Formula & Symmetry & Theory & Cell parameter a [Å] & Unit cell dimension c [Å] \\
\hline
ordered Cd$_{0.875}$Zn$_{0.125}$Te & P3m1 & r2SCAN & 4.589 & 30.21 \\